{"formula": "BaSrAgAuO₄", "sg": "No. 2", "xc": "r2SCAN", "mean Ba–neighbor distance (6 nearest neighbors) [Å]": 2.726}